DFT results

Al2BN2P (P3m1) by PBEsol -> density of states within about 0.4 eV of the Fermi energy 0.173 states/eV per atom